Calculated properties

Crystal; Symmetry; Case; Functional; Direction-averaged surface stress (tensile positive) [N/m]
CaRb₄Br₆; R3̄c, no. 167; (011̄2) surface, top layer a half-occupied layer of Rb, then Br; r2SCAN+rVV10; 0.1
A15 SnNb₃; Pm3̄n, no. 223; (110) surface, top layer a half-occupied layer of Sn, then Nb; DFT (r2SCAN); 3.0
trigonal V₆C₅; -; (21̄1̄4) surface, top layer V₆C₅, then V₆C₅; DFT (r2SCAN); 4.7
Zr4ON; I41md; (110) surface, ending in half a plane of ON over 2 Zr; DFT (r2SCAN); 1.7
Zr4Co2In5; P2/m; (10-1) surface, ending in In over In; DFT (r2SCAN); 0.8
Bi₂Sc₄O; I4/mmm, no. 139; (001) surface, top layer Sc, then Bi; DFT (r2SCAN); 0.5
BiSe₂; C2/m, no. 12; (203̄) surface, top layer Se, then Se and Se; r2SCAN+rVV10; 0.7
SnMgCu₂Te₄; I4̄2m, no. 121; (001) surface, top layer a half-occupied layer of Cu, then 2 Te; r2SCAN+rVV10; 0.1
Sr₃GeN₃; R3̄, no. 148; (101̄1) surface, top layer Sr, then N; DFT (r2SCAN); 0.6
UAsTe; I4/mmm, no. 139; (001) surface, top layer Te, then U; DFT (r2SCAN); 1.3
LuPS₄; P2₁/c, no. 14; (110) surface, top layer S, then 2 S; r2SCAN+rVV10; -0.2
Sb₂O₉S₂; P4₁2₁2, no. 92; (001) surface, top layer O, then SbO; DFT (r2SCAN); 0.1
Ru2HfSi; Fm-3m; (111) surface, ending in half a plane of Hf over Ru; DFT (r2SCAN); 4.1
ZrGeSb; P4/nmm; (100) surface, ending in half a plane of ZrGeSb over ZrGeSb; DFT (r2SCAN); 1.2
IrSr₂Si₃; Fmmm, no. 69; (111) surface, top layer 2 Si, then 2 Sr; DFT (r2SCAN); 0.3
CuRbO₂; Cmcm, no. 63; (010) surface, top layer Rb, then 2 O; DFT (r2SCAN); 0.4
CeRbTe₂; R3̄m, no. 166; (101̄4) surface, top layer Te, then RbCe; r2SCAN+rVV10; 0.3
C₁₈H₁₆CdN₁₄O₂; P1̄, no. 2; (101̄) surface, top layer 2 H, then C; r2SCAN+rVV10; 0.3
SnK₂Se₃; P1̄, no. 2; (110) surface, top layer K, then Se; r2SCAN+rVV10; 0.1
Nb₃ZrO₆; R3̄, no. 148; (101̄1) surface, top layer O, then O and ZrNb; DFT (r2SCAN); -0.3
CaSr₂BN₃; P4/mmm, no. 123; (101) surface, top layer a half-occupied layer of Ca, then Sr; DFT (r2SCAN); -0.8
Tl2AlF5; Cmcm; (010) surface, ending in half a plane of Tl over F; DFT (r2SCAN); 0.3
ScTeSe; Cmcm, no. 63; (001) surface, top layer ScTeSe, then ScTeSe; r2SCAN+rVV10; 0.5
Ni₃Gd; R3̄m, no. 166; (101̄1) surface, top layer a half-occupied layer of Gd, then Ni; DFT (r2SCAN); 2.6